Crystal	Symmetry	Case	Theory	Remark	Result	experimental value
diindium trioxide (In₂O₃)	C2/m	at 10 GPa	SCAN+rVV10	-	computed bandgap 1.38 eV	In2O3 (bixbyite, Ia-3) at ambient pressure: band gap 2.75 eV (indirect)
ordered BaZn₀.₅Cd₀.₅	Imm2	-	PBEsol	-	mean Fermi speed 3.734 10⁵ m/s	-
YGeTaO₆	P312	-2% biaxial strain in the (0001) plane	PBEsol	-	conduction-band effective mass 0.67 m₀	-
AgCd₂AlSe₄ (silver cadmium aluminum selenide)	I4̄2m	-	HSE06	-	enthalpy of formation -0.77 eV/atom	-
Ti5Al2C3	R-3m	-	r2SCAN	-	cell volume per atom 13.2 A^3/atom	-
FePt6Pd	I4/mmm	-	PBEsol	-	magnetization M 0.00 μB per atom	-
Ca₂Ti₂As₂OCl₂	I4/mmm	+1.5% biaxial strain in the (001) plane	PBEsol	-	unit-cell parameter a 4.189 Å; unit-cell parameter c 19.41 Å; crystal density 4.024 g/cm³; average nearest-neighbor distance 2.511 Å; shortest center-to-vertex distance in the As coordination polyhedron 2.720 Å; largest As–ligand distance in the first coordination shell 2.720 Å	-
In₄AlAs₄Sb	Imm2	-	SevenNet-l3i5 (machine-learned potential)	-	G_Hill 20.14 GPa; Young's modulus E in the Hill approximation 53.16 GPa; νH 0.320; hardness (Vickers, empirical estimate) 3.042 GPa; longitudinal wave velocity of the polycrystalline aggregate 3.864 km s⁻¹; transverse acoustic velocity vT in polycrystalline form 1.990 km s⁻¹	-
ZrGe3O8	C2/m	-	r2SCAN	-	enthalpy of formation -2.26 eV/atom	-
B₄NAsSb₂	Amm2	-	MACE-MPA-0 (machine-learned potential)	-	cell volume per atom 14.2 A^3/atom	-
Ca3Al3Si2NbO14	P321	-	PBEsol	-	c33 236.3 GPa; c44 44.95 GPa; νH 0.322; longitudinal wave velocity of the polycrystalline aggregate 6.914 km s⁻¹; transverse acoustic velocity vT in polycrystalline form 3.544 km s⁻¹; elastic Debye temperature θD 519.3 K	-
anti-NiAs-type niobium(III) nitride	-	at 1.5 GPa, started as NiAs type	LDA	doubtful: it includes the strain energy of another functional's geometry	H − H(P63/mmc) -39.23 meV/atom	-